Simulation summary

| Crystal | Symmetry | measured | Functional | Formation energy [eV per atom] |
|---|---|---|---|---|
| Li₂Se₂ | P-1 | - | r2SCAN+rVV10 | -1.01 |
| Pb₁₅Zr₁₆ReO₄₈ | Cm | - | r2SCAN meta-GGA | -2.65 |
| SnTe | Pnma | SnTe (cubic, Fm-3m): formation enthalpy -61 kJ/mol | r2SCAN+rVV10 | -0.27 |
| La2Cu2Al | Immm | - | r2SCAN meta-GGA | -0.29 |
| Y₃SiS₂ | Immm | - | r2SCAN+rVV10 | -1.91 |
| AuAsSe | Pnma | - | r2SCAN+rVV10 | 0.06 |
| Al2WO6 | P42/mnm | - | r2SCAN+U | -2.86 |
| Sr₆MgHf(BO₃)₆ | R-3 | - | r2SCAN meta-GGA | -3.10 |
| GdBiO₃ | R-3 | - | HSE06 hybrid DFT | -2.28 |
| KBePO₄ | Pna2₁ | - | r2SCAN meta-GGA | -2.70 |
| TlAl₁₅As₁₆S₄₈ | Cm | - | optB86b-vdW | -0.58 |
| Ge₃Sb₄O₁₂ | I-43d | - | r2SCAN+rVV10 | -1.64 |